Simulation summary

Within r²SCAN+rVV10, Ag_6 on TiN(111) with the next N plane completely substituted by NH groups (lowest flat-lying form) (remark: an idealized termination) is found to have a shortest Ag-Ag distance within the cluster of 2.68 Å, a shortest distance to a surface H atom of 2.43 Å, a net Bader charge on the cluster of -0.08 e, a net Hirshfeld spin moment on the cluster of 0.0 μB and an adhesion energy against the free cluster frozen in this shape (positive if bound) of 1.73 eV.

Within PBEsol, a 2-atom Ag cluster on θ-TaN(0001), with a full layer of NH in the places of the next N (lowest flat-lying form) (remark: an idealized termination) is found to have a shortest Ag-Ag distance within the cluster of 2.55 Å, a shortest distance to a surface H atom of 2.29 Å, a net Bader charge on the cluster of -0.08 e, a net Hirshfeld spin moment on the cluster of 0.0 μB and an adhesion energy against the free cluster frozen in this shape (positive if bound) of 0.38 eV.

Within r²SCAN+rVV10, Ag_5 on clean Si(100)-p(2×2) with buckled dimers (lowest flat-lying form) is found to have a shortest Ag-Ag distance within the cluster of 2.74 Å, a shortest distance to a surface Si atom of 2.55 Å, a net Bader charge on the cluster of 0.17 e, a net Hirshfeld spin moment on the cluster of 0.0 μB and an adhesion energy against the free cluster frozen in this shape (positive if bound) of 9.42 eV.

a 6-atom Ag cluster on Ru(0001), with a quarter layer of O in hcp hollows (2×2) (lowest heaped or upright form) was studied in r²SCAN+rVV10 (remark: the slab's magnetism may be an artefact), where its shortest Ag-Ag distance within the cluster equals 2.70 Å, its shortest distance to a surface Ru atom equals 2.76 Å, its net Bader charge on the cluster equals 0.43 e, its net Hirshfeld spin moment on the cluster equals 0.0 μB and its adhesion energy against the free cluster frozen in this shape (positive if bound) equals 8.74 eV.